Computed values

- monoclinic SrGa2SiO6 (space group C2/c), hole carriers: r2SCAN + SOC Seebeck coefficient α for a doping density of 1e+18/cm³ at 600 K 715 uV/K, Seebeck coefficient α for a doping density of 1e+19/cm³ at 600 K 517 uV/K, Seebeck coefficient α for a doping density of 1e+20/cm³ at 600 K 321 uV/K, Seebeck coefficient α for a doping density of 1e+21/cm³ at 600 K 140 uV/K
- LaTaON2 (space group Fmmm), electrons: HSE06 + SOC Seebeck coefficient α for a doping density of 1e+18/cm³ at 600 K -608 uV/K, Seebeck coefficient α for a doping density of 1e+19/cm³ at 600 K -410 uV/K, Seebeck coefficient α for a doping density of 1e+20/cm³ at 600 K -220 uV/K, Seebeck coefficient α for a doping density of 1e+21/cm³ at 600 K -72 uV/K
- SrSi(AsO4)2 (space group C2/m), electrons: r2SCAN + SOC Seebeck coefficient α for a doping density of 1e+18/cm³ at 600 K -489 uV/K, Seebeck coefficient α for a doping density of 1e+19/cm³ at 600 K -294 uV/K, Seebeck coefficient α for a doping density of 1e+20/cm³ at 600 K -121 uV/K
- rhombohedral Bi6MoO12 (space group R-3), n-type carriers: HSE06 + SOC Seebeck coefficient α for a doping density of 1e+18/cm³ at 600 K -670 uV/K, Seebeck coefficient α for a doping density of 1e+19/cm³ at 600 K -473 uV/K, Seebeck coefficient α for a doping density of 1e+20/cm³ at 600 K -288 uV/K, Seebeck coefficient α for a doping density of 1e+21/cm³ at 600 K -136 uV/K
- brookite TiO2, hole carriers: HSE06 + SOC Seebeck coefficient α for a doping density of 1e+18/cm³ at 600 K 729 uV/K, Seebeck coefficient α for a doping density of 1e+19/cm³ at 600 K 532 uV/K, Seebeck coefficient α for a doping density of 1e+20/cm³ at 600 K 341 uV/K, Seebeck coefficient α for a doping density of 1e+21/cm³ at 600 K 186 uV/K
- orthorhombic SrLaAgTe2S (space group Cmcm), hole carriers: r2SCAN + SOC Seebeck coefficient α for a doping density of 1e+18/cm³ at 600 K 569 uV/K, Seebeck coefficient α for a doping density of 1e+19/cm³ at 600 K 374 uV/K, Seebeck coefficient α for a doping density of 1e+20/cm³ at 600 K 199 uV/K, Seebeck coefficient α for a doping density of 1e+21/cm³ at 600 K 74 uV/K
- CaS3O10 (space group P21/c), electrons: HSE06 + SOC Seebeck coefficient α for a doping density of 1e+18/cm³ at 600 K -562 uV/K, Seebeck coefficient α for a doping density of 1e+19/cm³ at 600 K -365 uV/K, Seebeck coefficient α for a doping density of 1e+20/cm³ at 600 K -177 uV/K, Seebeck coefficient α for a doping density of 1e+21/cm³ at 600 K -27 uV/K
- orthorhombic Ca2Ta2O7 (space group Cmc21), hole carriers: HSE06 + SOC Seebeck coefficient α for a doping density of 1e+18/cm³ at 600 K 762 uV/K, Seebeck coefficient α for a doping density of 1e+19/cm³ at 600 K 563 uV/K, Seebeck coefficient α for a doping density of 1e+20/cm³ at 600 K 366 uV/K, Seebeck coefficient α for a doping density of 1e+21/cm³ at 600 K 173 uV/K
- monoclinic SrCa(O2)2 (space group C2/m), hole carriers: r2SCAN + SOC Seebeck coefficient α for a doping density of 1e+18/cm³ at 600 K 798 uV/K, Seebeck coefficient α for a doping density of 1e+19/cm³ at 600 K 600 uV/K, Seebeck coefficient α for a doping density of 1e+20/cm³ at 600 K 402 uV/K, Seebeck coefficient α for a doping density of 1e+21/cm³ at 600 K 208 uV/K
- triclinic CdC7H2O6·3H2O (space group P1), hole carriers: r2SCAN + SOC Seebeck coefficient α for a doping density of 1e+18/cm³ at 600 K 765 uV/K, Seebeck coefficient α for a doping density of 1e+19/cm³ at 600 K 567 uV/K, Seebeck coefficient α for a doping density of 1e+20/cm³ at 600 K 369 uV/K, Seebeck coefficient α for a doping density of 1e+21/cm³ at 600 K 172 uV/K
- tetragonal In2SbP (space group I-42d), hole carriers: HSE06 + SOC Seebeck coefficient α for a doping density of 1e+18/cm³ at 600 K 530 uV/K, Seebeck coefficient α for a doping density of 1e+19/cm³ at 600 K 338 uV/K, Seebeck coefficient α for a doping density of 1e+20/cm³ at 600 K 171 uV/K, Seebeck coefficient α for a doping density of 1e+21/cm³ at 600 K 68 uV/K
- triclinic Ge4Se3S (space group P-1), hole carriers: HSE06 + SOC Seebeck coefficient α for a doping density of 1e+18/cm³ at 600 K 644 uV/K, Seebeck coefficient α for a doping density of 1e+19/cm³ at 600 K 447 uV/K, Seebeck coefficient α for a doping density of 1e+20/cm³ at 600 K 258 uV/K, Seebeck coefficient α for a doping density of 1e+21/cm³ at 600 K 102 uV/K
- rutile GeO2, hole carriers: r2SCAN + SOC Seebeck coefficient α for a doping density of 1e+18/cm³ at 600 K 627 uV/K, Seebeck coefficient α for a doping density of 1e+19/cm³ at 600 K 429 uV/K, Seebeck coefficient α for a doping density of 1e+20/cm³ at 600 K 238 uV/K, Seebeck coefficient α for a doping density of 1e+21/cm³ at 600 K 89 uV/K
- CaBi2PdO6 (space group R3), holes: HSE06 + SOC Seebeck coefficient α for a doping density of 1e+18/cm³ at 600 K 727 uV/K, Seebeck coefficient α for a doping density of 1e+19/cm³ at 600 K 529 uV/K, Seebeck coefficient α for a doping density of 1e+20/cm³ at 600 K 334 uV/K, Seebeck coefficient α for a doping density of 1e+21/cm³ at 600 K 158 uV/K
- triclinic Y4Ti3O12 (space group P-1), hole carriers: r2SCAN + SOC Seebeck coefficient α for a doping density of 1e+18/cm³ at 600 K 731 uV/K, Seebeck coefficient α for a doping density of 1e+19/cm³ at 600 K 533 uV/K, Seebeck coefficient α for a doping density of 1e+20/cm³ at 600 K 335 uV/K, Seebeck coefficient α for a doping density of 1e+21/cm³ at 600 K 139 uV/K
- Ge2TeSe (space group Pm), holes: HSE06 + SOC Seebeck coefficient α for a doping density of 1e+18/cm³ at 600 K 88 uV/K, Seebeck coefficient α for a doping density of 1e+19/cm³ at 600 K 207 uV/K, Seebeck coefficient α for a doping density of 1e+20/cm³ at 600 K 160 uV/K
- orthorhombic CaH2, n-type carriers: HSE06 + SOC Seebeck coefficient α for a doping density of 1e+18/cm³ at 600 K -660 uV/K, Seebeck coefficient α for a doping density of 1e+19/cm³ at 600 K -462 uV/K, Seebeck coefficient α for a doping density of 1e+20/cm³ at 600 K -268 uV/K, Seebeck coefficient α for a doping density of 1e+21/cm³ at 600 K -103 uV/K
- rhombohedral SiO2 (space group R-3), hole carriers: r2SCAN + SOC (remark: The holes are so heavy that they may hop rather than move in bands, which the calculation assumes) Seebeck coefficient α for a doping density of 1e+18/cm³ at 600 K 796 uV/K, Seebeck coefficient α for a doping density of 1e+19/cm³ at 600 K 598 uV/K, Seebeck coefficient α for a doping density of 1e+20/cm³ at 600 K 399 uV/K, Seebeck coefficient α for a doping density of 1e+21/cm³ at 600 K 198 uV/K
- trigonal CaMg2Bi2 (space group P-3m1), hole carriers: HSE06 + SOC Seebeck coefficient α for a doping density of 1e+18/cm³ at 600 K 414 uV/K, Seebeck coefficient α for a doping density of 1e+19/cm³ at 600 K 258 uV/K, Seebeck coefficient α for a doping density of 1e+20/cm³ at 600 K 114 uV/K
- SrAg2MgF6 (space group P21/c), holes: r2SCAN + SOC (remark: The holes are so heavy that they may hop rather than move in bands, which the calculation assumes) Seebeck coefficient α for a doping density of 1e+18/cm³ at 600 K 835 uV/K, Seebeck coefficient α for a doping density of 1e+19/cm³ at 600 K 637 uV/K, Seebeck coefficient α for a doping density of 1e+20/cm³ at 600 K 438 uV/K, Seebeck coefficient α for a doping density of 1e+21/cm³ at 600 K 238 uV/K
- tetragonal Na2PdH2 (space group I4/mmm), hole carriers: r2SCAN + SOC (remark: The undoped crystal's own electrons and holes change the coefficient by 10 μV/K or more up to 10²⁰ per cm³ at 300 K, up to 10²¹ at 600 K and up to 10²¹ at 900 K, and the second set's often at heavier doping and lower temperature too. Those values, of which some even have their sign reversed, hang on the overlap, and on giving electrons and holes the same relaxation time. r2SCAN can close a real gap. HSE06 gives these bands no gap) Seebeck coefficient α for a doping density of 1e+18/cm³ at 600 K -45 uV/K, Seebeck coefficient α for a doping density of 1e+19/cm³ at 600 K -45 uV/K, Seebeck coefficient α for a doping density of 1e+20/cm³ at 600 K -44 uV/K, Seebeck coefficient α for a doping density of 1e+21/cm³ at 600 K 20 uV/K
- hexagonal Sr7H12Br2 (space group P-6), hole carriers: HSE06 + SOC Seebeck coefficient α for a doping density of 1e+18/cm³ at 600 K 752 uV/K, Seebeck coefficient α for a doping density of 1e+19/cm³ at 600 K 553 uV/K, Seebeck coefficient α for a doping density of 1e+20/cm³ at 600 K 356 uV/K, Seebeck coefficient α for a doping density of 1e+21/cm³ at 600 K 163 uV/K
- monoclinic Li5NbO5 (space group C2/c), hole carriers: r2SCAN + SOC Seebeck coefficient α for a doping density of 1e+18/cm³ at 600 K 829 uV/K, Seebeck coefficient α for a doping density of 1e+19/cm³ at 600 K 630 uV/K, Seebeck coefficient α for a doping density of 1e+20/cm³ at 600 K 432 uV/K, Seebeck coefficient α for a doping density of 1e+21/cm³ at 600 K 234 uV/K
- rock-salt ZrC, n-type carriers: r2SCAN + SOC (remark: The undoped crystal's own electrons and holes change the coefficient by 10 μV/K or more up to 10²¹ per cm³ at 300 K, up to 10²¹ at 600 K and up to 10²¹ at 900 K, and the second set's often at heavier doping and lower temperature too. Those values hang on the overlap, and on giving electrons and holes the same relaxation time. r2SCAN can close a real gap. HSE06 gives these bands no gap) Seebeck coefficient α for a doping density of 1e+18/cm³ at 600 K -14 uV/K, Seebeck coefficient α for a doping density of 1e+19/cm³ at 600 K -14 uV/K, Seebeck coefficient α for a doping density of 1e+20/cm³ at 600 K -15 uV/K, Seebeck coefficient α for a doping density of 1e+21/cm³ at 600 K -19 uV/K